Task: estimate the PBEsol ΔSCF on r²SCAN geometries result for Mg on Si's site next to a vacancy of O in α-quartz SiO2 in P3221 (charge -2, atom: O with 1 Si at 1.55 Å and 1 Mg at 1.90 Å, 1.9 Å from the defect) (remark: such values missed their lab check).
Answer: O 1s core-level shift relative to the perfect crystal -4.23 eV

Q: What does r²SCAN + T-matrix and Boltzmann transport give for Ga on In's site in zinc-blende InP in F-43m (neutral) (remark: this method missed its lab check)?
A: The 300 K lattice thermal conductivity at a defect density of 1E17 cm-3 is 64.2 W/m·K, the phononic thermal conductivity at 300 K with 1 × 10¹⁸ defects per cubic centimeter is 63.6 W/m·K, the lattice thermal conductivity κl (300 K, 1e19 defects/cm³) is 59.0 W/m·K, the phonon thermal conductivity at 300 K and a defect density of 1 × 10²⁰ cm⁻³ is 39.5 W/m·K and the phononic thermal conductivity at 300 K with 1 × 10²¹ defects per cubic centimetre is 17.5 W/m·K.

Q: What does PBEsol ΔSCF on HSE06 geometries give for a Ga atom (bonded to 3 N at 1.93 to 1.94 Å and 1 O at 1.94 Å; 0.9 Å into the GaN from the interface at the Ga face (0001) of GaN) in a stack of SiO2/GaN system (polar GaN orientations) (remark: atoms' shifts narrowly missed their lab check; one small model of the interface)?
A: The EB − ⟨EB⟩ for Ga 2p (average taken inside the GaN) is 0.27 eV, the initial-state Ga 2p CLS (vs. GaN interior average) is 0.04 eV and the final-state contribution to the Ga 2p core-level shift relative to the mean line inside the GaN is 0.23 eV.

Q: What does transition-state theory with Eckart tunneling on PW6B95-D3(BJ)//ωB97X-D3(BJ) give for the gas-phase reaction MoO2Br2 + SiH3OH → MoO2(OSiH3)Br + HBr (second reactant: a molecular model of a lone silanol, in its smallest model; surface modeled: silica) (remark: not checked against measurements)?
A: The log10 k at 100 °C (high-pressure limit, k in cm³ molecule⁻¹ s⁻¹) is -20.5, the log10 k at 200 °C (high-pressure limit, k in cm³ molecule⁻¹ s⁻¹) is -19.3, the log10 k at 300 °C (high-pressure limit, k in cm³ molecule⁻¹ s⁻¹) is -18.5 and the log10 k at 400 °C (high-pressure limit, k in cm³ molecule⁻¹ s⁻¹) is -17.9.

Task: estimate the r²SCAN result for carbon diffusing interstitially in ruthenium in P63/mmc (highest TS for [001] diffusion, C–Ru coordination number 3).
Answer: QTAIM atomic charge q(C) -0.63 e and QTAIM atomic basin volume of C 7.2 Å3

Task: estimate the HSE06 ΔSCF on r²SCAN+rVV10 geometries result for a Si atom (in Cl2HSi; bonded to H and 2 Cl, and to O of the surface) of reacted SiHCl3 (split into Cl2HSi (on O and Zn) and Cl (on Ga)) on bare a-InGaZnO4 (surface coverage 0.86 nm⁻²) (remark: not checked against measurements; one small patch, and a learned potential made the glass; other products may be lower).
Answer: Si 2p3/2 core-level binding energy shift ΔEB referenced to Si coordinated by H and 3 Cl in the free SiHCl3 molecule -0.83 eV

Task: estimate the ωB97X-D3(BJ) result for gaseous FeF2(CO)4⁻ (doublet, rearranged, anion of: tetracarbonyldifluoroiron).
Answer: minimum Fe-F distance 1.908 Å and minimum Fe-C distance 1.776 Å

Task: estimate the r²SCAN molecular dynamics result for the Si knock-on in silicon nitride (β-Si3N4 phase, primary knock-on atom with 4 bonds to N, 182 atoms, T = 0 K, initial velocity tilted ~3° from [-1010] and at 55° to one of its bond vectors, aimed 0.9 Å off the N atom 3.2 Å ahead).
Answer: peak kinetic energy of any non-PKA atom (35.7 eV recoil) 4.2 eV, peak kinetic energy of any non-PKA atom (42.8 eV recoil) 5.0 eV, peak kinetic energy of any non-PKA atom (51.4 eV recoil) 5.8 eV, peak kinetic energy of any non-PKA atom (61.6 eV recoil) 6.6 eV, peak kinetic energy of any non-PKA atom (67.5 eV recoil) 7.3 eV and peak kinetic energy of any non-PKA atom (74 eV recoil) 8.3 eV

Q: What does RPBE on rescaled r²SCAN geometries give for cleavage on the (100) plane of NbC in Fm-3m (cut between atomic planes 2.24 Å apart, with Nb and C outermost on both sides) (remark: not checked against measurements)?
A: The Griffith work of fracture after relaxation in a 1×1 in-plane cell (both fracture surfaces together) is 2.43 J/m^2, the rigid decohesion energy (sum over both surfaces, no relaxation) is 3.22 J/m^2 and the ideal cleavage strength (rigid separation, estimated at the opening where the r2SCAN stress peaks) is 29.7 GPa.

Q: What does RPBE on r²SCAN+rVV10 geometries give for Ni adatom on freestanding h-BN monolayer with a B vacancy, biaxially stretched by 6% (remark: the same calculation in r2SCAN+rVV10 missed its lab check; the top is a crossing of two electronic states)?
A: The energy at the top of the pass-through barrier, relative to the atom far from the sheet is -7.24 eV and the transition-state energy for passing through the sheet, relative to an adatom on the pristine sheet is -6.36 eV.

Task: estimate the scalar-relativistic CCSD(T) result for an isolated pair of neutral Nb and Cd atoms (lowest electronic state found, head-on collision, by centre-of-mass energy) (remark: not checked against measurements; less sure, as one determinant describes the pair poorly).
Answer: r_min at 1 eV 2.264 Å

Task: estimate the HSE06 result for a vacancy of Si next to interstitial F in 4H-SiC in P63mc (4H polytype, charge -1, spin 1, on the hexagonal site of Si, about Cs symmetry, nucleus: Si with 4 C at 1.82 to 1.90 Å, 1.82 Å from the atom with the most spin, mean of 4 alike).
Answer: Voronoi atomic spin population ρ 0.006 electrons, spin-up minus spin-down s occupation in the atom's PAW sphere -0.003 electrons, p-orbital spin population in the atom's PAW sphere -0.006 electrons and atomic d spin population ρd (PAW sphere) 0.008 electrons